Calculated properties

HSE06 hybrid DFT run on O vacancy with added NH near the interface of SiO2 on Si(001) (model 2), 1.4 angstroms inside the SiO2 (amorphous) from interface 1 (remark: one site in one model; not checked against measurements) finished: passivation reaction energy (negative if exothermic) exchanging atoms with N2 molecules and H2 molecules at a Fermi level at mid-gap of Si = -2.18 eV, reaction energy of passivation by NH3 with H2 released (negative if exothermic), EF at mid-gap of Si = -1.07 eV
HISS run on V_O with NH added, near the amorphous Al2O3/amorphous InGaZnO4 interface, 6.4 angstroms inside the InGaZnO4 (amorphous) from interface 1 (remark: one site in one model; the defect moves or rebonds away from this site; a lower structure may be missing; the passivant doesn't stay bonded at the defect; includes a wider rearrangement of the stack; an unsure charge correction; its depth differs with its charge; not checked against measurements) finished: ΔE_pass vs. gas-phase N2 and H2 molecules, negative if exothermic, EF at the mid-gap of a-InGaZnO4 = -0.38 eV, reaction energy of defect + NH3 → passivated defect + H2 (negative if exothermic), Fermi level at mid-gap of amorphous InGaZnO4 = 0.84 eV
HSE06 hybrid DFT run on O vacancy complexed with NH near the Al2O3-Si(001) interface, in amorphous Al2O3, 0.2 Å from interface 1, where the upper (001) face of Si meets Al2O3 (remark: one site in one model; not checked against measurements) finished: passivation reaction energy (negative if exothermic) exchanging atoms with N2 molecules and H2 molecules at a Fermi level at mid-gap of Si = -1.86 eV, reaction energy of passivation by NH3 with H2 released (negative if exothermic), EF at mid-gap of Si = -0.75 eV
HISS run on Si dangling bond (backed by two C and one N) with added NH2 near the interface of nitrided SiO2 on 4H-SiC(11-20), d = 0.7 Å into 4H-SiC from interface 2 (remark: one site in one model; the site was built around H, so may be tight; a lower structure may be missing; its depth differs with its charge; not checked against measurements) finished: passivation reaction energy (negative if exothermic) exchanging atoms with N2 molecules and H2 molecules (Fermi level at mid-gap of 4H-SiC) = -3.02 eV, reaction energy of passivation by NH3 with 1/2 H2 released (negative if exothermic), EF at mid-gap of 4H-SiC = -1.80 eV